DFT results

We ran PBEsol on Fe-site Zn (next to 4 Fe and 4 Sn) in Fe3 Sn1 (Fm-3m, #225) (x_Zn = 8.33%) and found that its density of states within about 0.4 eV of the Fermi level is 0.820 states/eV per atom, its spin polarisation near the Fermi level is -37.72 %, its net spin moment of the cell is 23.46 μB and its largest spin moment on one atom is 2.533 μB. When CrB-type ScSi (Cmcm, #63) is calculated with LDA, the density of states within about 0.4 eV of the Fermi level is 0.549 states/eV per atom. When SrPt2GaGe (P4/nmm) is calculated with r²SCAN+SOC, the density of states within about 0.4 eV of the Fermi level is 0.521 states/eV per atom. We ran vdW-DF2 on Cu-site Pd in Ag1 Cu1 In4 (Cccm, #66) (1/6 substitution) (remark: doubtful) and found that its density of states within about 0.4 eV of the Fermi level is 0.372 states/eV per atom. When CaCo4Sn6 (I-42m) is calculated with mBEEF, the density of states within about 0.4 eV of the Fermi level is 0.435 states/eV per atom. When Ca4RhAg3 (R-3m) is calculated with BEEF-vdW, the density of states within about 0.4 eV of the Fermi level is 0.504 states/eV per atom. We ran PBEsol on a neutral Sb interstitial in Sb2 Se3 Sn6 Te1 (P-1, #2) (36-atom simulation cell) and found that its density of states within about 0.4 eV of the Fermi level is 0.353 states/eV per atom. When Mg substituting for Pt in L12 Fe3Pt (Pm-3m) (1 in 8) is calculated with HSE06 (remark: doubtful: the cells may be in different spin or electronic states, so their differences needn't come from the stated change), the density of states within about 0.4 eV of the Fermi level is 0.309 states/eV per atom and the spin polarisation near the Fermi level is -37.10 %. When Al1 B2 (P-3m1, #164) is calculated with r²SCAN+SOC, the density of states within about 0.4 eV of the Fermi level is 0.112 states/eV per atom. When BiSb2Te4 (R-3m) is calculated with rVV10 (remark: doubtful), the density of states within about 0.4 eV of the Fermi level is 0.494 states/eV per atom. We ran r²SCAN on a neutral Y vacancy defect (next to 5 Au and 2 Pt) in Au3 Pt1 Y4 (Pmm2, #25) (32-atom simulation cell) and found that its density of states within about 0.4 eV of the Fermi level is 0.635 states/eV per atom. When a neutral Hf-on-Rh antisite in Hf4RhAu (P4/mmm) (24-atom cell) is calculated with r²SCAN, the density of states within about 0.4 eV of the Fermi level is 0.793 states/eV per atom.